DFT results

crystal; space group; functional; formation enthalpy [eV/atom]
monoclinic Li11TiBi5; Cm; DFT (r2SCAN); -0.55
orthorhombic DyAsTe; Pnma; vdW-DF-cx; -1.25
cubic Na2Sr6Ir; Fm-3m; DFT (r2SCAN); -0.12
cubic PaPb3; Pm-3m; DFT-PBEsol; -0.04
monoclinic Y6PtS5; C2/m; DFT (r2SCAN); -2.12
CaGa4; I4/mmm; DFT (r2SCAN); -0.42
hexagonal La2Zn6Ge3; P-62m; DFT (r2SCAN); -0.52
tetragonal Ba3Sn2; P4/mbm; DFT (r2SCAN); -0.71
rhombohedral Pb7SeCl12; R-3; r2SCAN+rVV10; -1.28
monoclinic RbCd(SCN)3; P2_1/c; hybrid DFT (HSE06); -0.10
tetragonal NaNd5Se8; I-4; r2SCAN+rVV10; -2.15
tetragonal AgMg2AlS4; I-42m; HSE06+D3; -1.25
monoclinic Sc4SbS2; C2/m; r2SCAN+rVV10; -1.45
trigonal PdTeSe; P3m1; rev-vdW-DF2; -0.33
Ca2Sc2Sn2O; I4/mmm; r2SCAN+rVV10; -1.59
hexagonal Hf2Fe3Ir; P6_3/mmc; DFT (r2SCAN); -0.45
MnP-type ZrTe; Pnma; DFT (r2SCAN); -1.00
tetragonal HgZnGe2As4; I-4; HSE06+D3; -0.08
hexagonal ErAgGe; P-62m; DFT (r2SCAN); -0.71
Heusler ScPd2Al; Fm-3m; DFT (r2SCAN); -0.96
orthorhombic Nd3AlGe3; Cmcm; DFT (r2SCAN); -0.84
TbSBr; P21/c; r2SCAN+rVV10; -2.32
orthorhombic Y6CoNi; Pmc2_1; DFT (r2SCAN); -0.12
cubic PdSbAs; P2_13; DFT (r2SCAN); -0.33